Calculated properties

* tetragonal RuBe2Si(1 1 0) slab [P4/mmm]: DFT (PBEsol) surface energy per unit area 1.80 J/m²
* trigonal Al2WO6 [P-31m]: r2SCAN meta-GGA calculated density 6.62 g cm⁻³, decomposition energy ΔE_d (compound minus competing phases) 35 meV per atom, cohesion energy 6.41 eV per atom
* HfSi2 [Fddd]: r2SCAN meta-GGA bulk elastic modulus 141 GPa
* Sr3MoO6 [P1]: HSE06 hybrid DFT theoretical band gap 3.66 eV
* MnCrNbO6 [P42nm], double counting: following, bands: r2scan, kelvin: 600, wavelength: 633: r2SCAN+DMFT at 600 K with no U on the anions energy gap of the paramagnetic state in the DFT+DMFT calculation of optical properties 1.4 eV, reflectivity at 633 nm (DMFT) 23 %, α_DMFT(λ = 633 nm) 2.7 per μm, photon energy at α = 5 × 10⁴ cm⁻¹ for an insulator in DMFT 2.2 eV, DMFT solar absorptance of an insulating film 200 nm thick 35 %
* cubic Nb6AuIn [F4132]: r2SCAN meta-GGA bulk elastic modulus 177 GPa
* rhombohedral Cs2AlTiO3N [R3]: r2SCAN meta-GGA optical dielectric constant calculated with r2SCAN 3.64
* CuHg2AlS4 [I-4]: r2SCAN meta-GGA optical dielectric constant calculated with r2SCAN 8.45